[r2SCAN+U+rVV10 shifted to the HSE06 gap] TiCdKCl6 [C2/c, No. 15]: direct absorption edge (α = 1 μm⁻¹) = 2.87 eV, calculated absorption onset relative to the band gap = 0.03 eV, direct absorption edge (α = 10 μm⁻¹) = 4.81 eV, α_direct at λ = 589 nm = 0.00 per μm, photovoltaic efficiency limit of a 0.5 μm film from direct optical transitions = 1.5 %
[r2SCAN+rVV10 shifted to the HSE06 gap] CaAtBr [C2/m]: direct absorption edge (α = 1 μm⁻¹) = 4.62 eV, calculated absorption onset relative to the band gap = 0.18 eV, direct absorption edge (α = 10 μm⁻¹) = 4.93 eV, α_direct at λ = 589 nm = 0.00 per μm, photovoltaic efficiency limit of a 0.5 μm film from direct optical transitions = 0.0 %
[r2SCAN+rVV10 shifted to the HSE06 gap] ordered RbMg0.5Cd0.5Cl3 [R-3m, No. 166]: direct absorption edge (α = 1 μm⁻¹) = 5.49 eV, calculated absorption onset relative to the band gap = 0.39 eV, direct absorption edge (α = 10 μm⁻¹) = 6.37 eV, α_direct at λ = 589 nm = 0.00 per μm, photovoltaic efficiency limit of a 0.5 μm film from direct optical transitions = 0.0 %
[r2SCAN+rVV10 shifted to the HSE06 gap] Cd3In2Cl8 [C2/m]: direct absorption edge (α = 1 μm⁻¹) = 3.81 eV, calculated absorption onset relative to the band gap = 0.11 eV, direct absorption edge (α = 10 μm⁻¹) = 4.18 eV, α_direct at λ = 589 nm = 0.00 per μm, photovoltaic efficiency limit of a 0.5 μm film from direct optical transitions = 0.2 %
[r2SCAN+rVV10 shifted to the HSE06 gap] Pu2H2IBr3 [P3m1]: direct absorption edge (α = 1 μm⁻¹) = 3.01 eV, calculated absorption onset relative to the band gap = 0.31 eV, direct absorption edge (α = 10 μm⁻¹) = 3.20 eV, α_direct at λ = 589 nm = 0.00 per μm, photovoltaic efficiency limit of a 0.5 μm film from direct optical transitions = 3.9 %
[r2SCAN shifted to the HSE06 gap] Ba2AsF7 [C2/c]: direct absorption edge (α = 1 μm⁻¹) = 7.04 eV, calculated absorption onset relative to the band gap = 0.06 eV, direct absorption edge (α = 10 μm⁻¹) = 7.18 eV, α_direct at λ = 589 nm = 0.00 per μm, photovoltaic efficiency limit of a 0.5 μm film from direct optical transitions = 0.0 %
[r2SCAN+rVV10 shifted to the HSE06 gap] LiCaBr3 [P21/m]: direct absorption edge (α = 1 μm⁻¹) = 6.27 eV, calculated absorption onset relative to the band gap = 0.30 eV, direct absorption edge (α = 10 μm⁻¹) = 6.66 eV, α_direct at λ = 589 nm = 0.00 per μm, photovoltaic efficiency limit of a 0.5 μm film from direct optical transitions = 0.0 %
[r2SCAN shifted to the HSE06 gap + SOC] BiVO4 [C2/c]: direct absorption edge (α = 1 μm⁻¹) = 4.22 eV, calculated absorption onset relative to the band gap = 0.04 eV, direct absorption edge (α = 10 μm⁻¹) = 4.44 eV, α_direct at λ = 589 nm = 0.00 per μm, photovoltaic efficiency limit of a 0.5 μm film from direct optical transitions = 0.0 %
[r2SCAN shifted to the HSE06 gap] beta-bismuth triborate [P21/c, No. 14]: direct absorption edge (α = 1 μm⁻¹) = 5.80 eV, calculated absorption onset relative to the band gap = 0.36 eV, direct absorption edge (α = 10 μm⁻¹) = 5.86 eV, α_direct at λ = 589 nm = 0.00 per μm, photovoltaic efficiency limit of a 0.5 μm film from direct optical transitions = 0.0 %
[r2SCAN shifted to the HSE06 gap] NbBa3NaO6 [R-3c, No. 167]: direct absorption edge (α = 1 μm⁻¹) = 4.80 eV, calculated absorption onset relative to the band gap = 0.16 eV, direct absorption edge (α = 10 μm⁻¹) = 5.13 eV, α_direct at λ = 589 nm = 0.00 per μm, photovoltaic efficiency limit of a 0.5 μm film from direct optical transitions = 0.0 %
[r2SCAN shifted to the HSE06 gap] InNbO4 [P2/c]: direct absorption edge (α = 1 μm⁻¹) = 5.00 eV, calculated absorption onset relative to the band gap = 0.19 eV, direct absorption edge (α = 10 μm⁻¹) = 5.21 eV, α_direct at λ = 589 nm = 0.00 per μm, photovoltaic efficiency limit of a 0.5 μm film from direct optical transitions = 0.0 %
[r2SCAN+rVV10 shifted to the HSE06 gap] C11H8O3 [C2/c, No. 15]: direct absorption edge (α = 1 μm⁻¹) = 3.74 eV, calculated absorption onset relative to the band gap = 0.73 eV, direct absorption edge (α = 10 μm⁻¹) = 3.91 eV, α_direct at λ = 589 nm = 0.00 per μm, photovoltaic efficiency limit of a 0.5 μm film from direct optical transitions = 1.9 %
[r2SCAN shifted to the HSE06 gap] Ba2La2MgTi3O12 [P-3]: direct absorption edge (α = 1 μm⁻¹) = 3.56 eV, calculated absorption onset relative to the band gap = 0.09 eV, direct absorption edge (α = 10 μm⁻¹) = 4.16 eV, α_direct at λ = 589 nm = 0.00 per μm, photovoltaic efficiency limit of a 0.5 μm film from direct optical transitions = 1.1 %
[r2SCAN shifted to the HSE06 gap] platinum pyrophosphate [P21/c, No. 14]: direct absorption edge (α = 1 μm⁻¹) = 3.71 eV, calculated absorption onset relative to the band gap = 0.36 eV, direct absorption edge (α = 10 μm⁻¹) = 4.21 eV, α_direct at λ = 589 nm = 0.00 per μm, photovoltaic efficiency limit of a 0.5 μm film from direct optical transitions = 0.6 %
[r2SCAN+rVV10 shifted to the HSE06 gap] ordered SrI0.5Br1.5 [R-3m, No. 166]: direct absorption edge (α = 1 μm⁻¹) = 5.20 eV, calculated absorption onset relative to the band gap = 0.10 eV, direct absorption edge (α = 10 μm⁻¹) = 5.84 eV, α_direct at λ = 589 nm = 0.00 per μm, photovoltaic efficiency limit of a 0.5 μm film from direct optical transitions = 0.0 %
[r2SCAN+rVV10 shifted to the HSE06 gap] AuCsCl2 [R-3m, No. 166]: direct absorption edge (α = 1 μm⁻¹) = 5.54 eV, calculated absorption onset relative to the band gap = 0.57 eV, direct absorption edge (α = 10 μm⁻¹) = 6.22 eV, α_direct at λ = 589 nm = 0.00 per μm, photovoltaic efficiency limit of a 0.5 μm film from direct optical transitions = 0.0 %
[r2SCAN shifted to the HSE06 gap + SOC] Pb3Si2B6O16 [P-1, No. 2]: direct absorption edge (α = 1 μm⁻¹) = 4.80 eV, calculated absorption onset relative to the band gap = 0.02 eV, direct absorption edge (α = 10 μm⁻¹) = 5.22 eV, α_direct at λ = 589 nm = 0.00 per μm, photovoltaic efficiency limit of a 0.5 μm film from direct optical transitions = 0.0 %
[r2SCAN shifted to the HSE06 gap] Ca2PdF6 [P42/mnm]: direct absorption edge (α = 1 μm⁻¹) = 4.37 eV, calculated absorption onset relative to the band gap = 0.09 eV, direct absorption edge (α = 10 μm⁻¹) = 4.41 eV, α_direct at λ = 589 nm = 0.00 per μm, photovoltaic efficiency limit of a 0.5 μm film from direct optical transitions = 0.0 %
[r2SCAN+rVV10 shifted to the HSE06 gap] BeC4O4·4H2O [Cmcm]: direct absorption edge (α = 1 μm⁻¹) = 4.78 eV, calculated absorption onset relative to the band gap = 0.16 eV, direct absorption edge (α = 10 μm⁻¹) = 5.53 eV, α_direct at λ = 589 nm = 0.00 per μm, photovoltaic efficiency limit of a 0.5 μm film from direct optical transitions = 0.0 %
[r2SCAN+rVV10 shifted to the HSE06 gap] ordered KI0.75Cl0.25 [Cmmm, No. 65]: direct absorption edge (α = 1 μm⁻¹) = 4.98 eV, calculated absorption onset relative to the band gap = 0.12 eV, direct absorption edge (α = 10 μm⁻¹) = 6.11 eV, α_direct at λ = 589 nm = 0.00 per μm, photovoltaic efficiency limit of a 0.5 μm film from direct optical transitions = 0.0 %
[r2SCAN+rVV10 shifted to the HSE06 gap] C10H8N2O4S [P-1, No. 2]: direct absorption edge (α = 1 μm⁻¹) = 2.99 eV, calculated absorption onset relative to the band gap = 0.13 eV, direct absorption edge (α = 10 μm⁻¹) = 3.23 eV, α_direct at λ = 589 nm = 0.00 per μm, photovoltaic efficiency limit of a 0.5 μm film from direct optical transitions = 4.5 %
[r2SCAN shifted to the HSE06 gap] silica [Ama2, No. 40]: direct absorption edge (α = 1 μm⁻¹) = 9.17 eV, calculated absorption onset relative to the band gap = 1.62 eV, direct absorption edge (α = 10 μm⁻¹) = 9.54 eV, α_direct at λ = 589 nm = 0.00 per μm, photovoltaic efficiency limit of a 0.5 μm film from direct optical transitions = 0.0 %
[r2SCAN+rVV10 shifted to the HSE06 gap] CuLi3I4 [I-42m, No. 121]: direct absorption edge (α = 1 μm⁻¹) = 4.44 eV, calculated absorption onset relative to the band gap = 0.04 eV, direct absorption edge (α = 10 μm⁻¹) = 5.04 eV, α_direct at λ = 589 nm = 0.00 per μm, photovoltaic efficiency limit of a 0.5 μm film from direct optical transitions = 0.0 %
[r2SCAN shifted to the HSE06 gap] Li2B2S7 [C2/c]: direct absorption edge (α = 1 μm⁻¹) = 3.45 eV, calculated absorption onset relative to the band gap = 0.22 eV, direct absorption edge (α = 10 μm⁻¹) = 3.93 eV, α_direct at λ = 589 nm = 0.00 per μm, photovoltaic efficiency limit of a 0.5 μm film from direct optical transitions = 1.4 %